HSE06 gives C54 TiSi2 [Fddd] (+2.4% uniaxial strain along [001], other dimensions held) an electronic density of states near the Fermi level (within about 0.2 eV) of 0.306 states/eV per atom. r2SCAN+D3(BJ)-ATM predicts that Ge1 Ru4 Sn1 Zn2 [No. 123] has an electronic density of states near the Fermi level (within about 0.2 eV) of 0.950 states/eV per atom. SOGGA gives Nb2N [R-3m] an electronic density of states near the Fermi level (within about 0.2 eV) of 0.635 states/eV per atom, an average electron speed at the Fermi level of 4.487 10⁵ m/s, an unscreened plasma energy averaged over polarisation directions of 5.392 eV, a ħω_p,ab of 5.379 eV, an intraband plasma frequency ω_p (E ∥ c) of 5.418 eV and a product of resistivity and electron mean free path, averaged over directions of 8.629 10⁻¹⁶ Ω m². PBEsol predicts that P2 Y1 Zr1 [No. 166] has an electronic density of states near the Fermi level (within about 0.2 eV) of 0.381 states/eV per atom, an average electron speed at the Fermi level of 6.357 10⁵ m/s, an arithmetic mean of the Voigt and Reuss shear moduli of 73.59 GPa, a Young's modulus (Voigt–Reuss–Hill average) of 182.8 GPa, a stiffness matrix element C11 of 210.7 GPa and a stiffness matrix element C12 of 57.47 GPa.